orthorhombic Cu2CdGeS2Te2 (space group Fmm2), neutral sulfur self-interstitial (S_i), cell size N_atoms = 32 / r²SCAN / largest host-atom relaxation distance 1.035 Å
Mg3YCu8 (space group Cm) / OFR2 / mean density of states in a window of roughly ±0.4 eV centred on EF 0.461 states/eV per atom